Computed values

Task: estimate the r²SCAN result for Bi₂SeCl (R3̄m, rhombohedral) (temperature: 300, doping: 20).
Answer: conductivity effective mass at an electron concentration of 10²⁰ cm⁻³ and 300 K 0.33 mₑ, n-type Fermi surface complexity factor Nv*K* at 10²⁰ cm⁻³ and 300 K 6.9, (S²σ)_max for electron doping along the highest-PF axis (CRTA, τ = 10 fs, T = 300 K) 23.8 μW/(cm K²), inertial (conductivity) effective mass at 300 K with 10²⁰ holes/cm³ 0.40 mₑ, complexity factor (p-type, 10²⁰ carriers/cm³, 300 K) 6.4 and maximum p-type power factor along the best axis at 300 K (τ = 10 fs) 22.3 μW/(cm K²)

Task: estimate the r²SCAN with spin-orbit coupling result for LiTb₃SnTe₃ (Pm3̄m, cubic) (temperature: 300, doping: 20).
Answer: conductivity effective mass at an electron concentration of 10²⁰ cm⁻³ and 300 K 0.17 mₑ and inertial (conductivity) effective mass at 300 K with 10²⁰ holes/cm³ 0.25 mₑ

Q: What does r²SCAN give for K₂RhInH₆ (Fm3̄m, cubic) (temperature: 300, doping: 20)?
A: The conductivity effective mass at an electron concentration of 10²⁰ cm⁻³ and 300 K is 0.26 mₑ, the n-type Fermi surface complexity factor Nv*K* at 10²⁰ cm⁻³ and 300 K is 43.1, the (S²σ)_max for electron doping along the highest-PF axis (CRTA, τ = 10 fs, T = 300 K) is 80.9 μW/(cm K²), the inertial (conductivity) effective mass at 300 K with 10²⁰ holes/cm³ is 0.13 mₑ, the complexity factor (p-type, 10²⁰ carriers/cm³, 300 K) is 4.2 and the maximum p-type power factor along the best axis at 300 K (τ = 10 fs) is 7.2 μW/(cm K²).